DFT results

compound & symmetry & case & method & remark & result \\
\hline
alpha-quartz SiO2 & P3221 & F on O's site next to Ge on Si's site, charge 0, spin 1/2, about C1 symmetry, nucleus: F with 1 Si at 1.58 Å, part of the defect, 2.93 Å from the atom with the most spin & HSE & - & net unpaired spin inside the atomic Voronoi polyhedron 0.001 electrons \\
Cl-adsorbed Pt(110) (θ = 4.6 Cl/nm², initially adsorbate-free surface) & - & reaction Cl(g) → Cl(surface), 0.87 nm² surface cell & rev-vdW-DF2//r2SCAN+rVV10 & r2SCAN+rVV10 missed its lab check; its electronic state is in doubt; r2SCAN+rVV10's magnetism here may be an artefact & cumulative average reaction energy up to this coverage, starting from zero -3.41 eV \\